First-principles data

Formula; Space group; System; Functional; Remark; Formation energy [eV]
Sr3Zn8Ga3; C2/m; V_Ga⁰ (4-fold site), vs. pure elements, 28 atoms/cell; WC; doubtful: it includes the strain energy of another functional's geometry; 1.93
La2Pd3CuAl4; P-4m2; Al_Pd⁰ (4-fold site), vs. pure elements, 30 atoms/cell; SOGGA; doubtful: it includes the strain energy of another functional's geometry; 0.77
Hf3Rh2Al3; P-62m; H_i⁰, vs. pure elements, 24 atoms/cell; rMS-RPBEl; doubtful: it includes the strain energy of another functional's geometry; 0.10
ZnPVO5; C2/c; Vac_Zn⁰, vs. pure elements, 32 atoms/cell; SCAN+rVV10; doubtful: it includes the strain energy of another functional's geometry; 1.35
Sc3Zn2Ga; P4/mmm; V_Sc⁰ (next to 4 Ga and 4 Zn), vs. pure elements, 24 atoms/cell; BEEF-vdW; doubtful: it includes the strain energy of another functional's geometry; 1.80
In4BiTe3; I4/mmm; Te_Bi⁰, vs. pure elements, 32 atoms/cell; AM05; doubtful: it includes the strain energy of another functional's geometry; -0.63
Al3PO7; R3m; H_i⁰, vs. pure elements, 33 atoms/cell; rSCAN; doubtful: it includes the strain energy of another functional's geometry; 4.76
Mg5GaSn; P4/mmm; V_Mg⁰ (14-fold site), vs. pure elements, 28 atoms/cell; PET-MAD-S 1.6 (machine-learned potential); -; -0.30